First-principles data

compound, case, theory, remark, "mean adsorption energy per H atom (H taken from gaseous ½ H2, negative if exothermic) [eV]"
layer of atomic H on the Si-terminated tetragonal MoSi2(112) surface, 9.7 hydrogen atoms per square nanometer, RPBE on rescaled rev-vdW-DF2 geometries, the same calculation in rev-vdW-DF2 missed its lab check on pure metals, -0.27
layer of atomic H on the Si-terminated C54-TiSi2(111) surface, "axes a < b < c, 10.3 H atoms/nm²", rev-vdW-DF2, "this method missed its lab check on pure metals; the clean surface is partly reconstructed; the layer reconstructs the surface, and other reconstructions may be lower", -0.18
layer of atomic H on the stepped Mo(321) surface, 10.8 hydrogen atoms per square nanometer, RPBE on rescaled rev-vdW-DF2 geometries, the same calculation in rev-vdW-DF2 missed its lab check on pure metals, -0.61
layer of atomic H on the Ni/Si-terminated NiSi(111) surface, "axes b < a < c, 10.4 H atoms/nm²", r²SCAN+rVV10 on rescaled rev-vdW-DF2 geometries, "the same calculation in rev-vdW-DF2 missed its lab check on pure metals; metastable, as a structure with two adatoms bonded lies lower", -0.30